Computed values

| Crystal | Symmetry | Case | Functional | Result |
|---|---|---|---|---|
| La3Pt2NiSn3 | - | (10-10) film, about 13 Å thick (on the ordered crystal's own axes), with Lu for the outermost La | rVV10 | electron work function 3.98 eV |
| magnesium cyanamide (MgCN2) | P6_3/mmc, #194 | - | r2SCAN | calculated Eg^dir 4.581 eV |
| Ti4C2SnPb | P2/m | - | BEEF-vdW | formation energy from the elements -0.60 eV atom⁻¹ |
| SrVZnF6(11-20) | P312, #149 | thickness t = 10.8 Å | HSE06 | largest on-site spin moment 2.442 μ_B |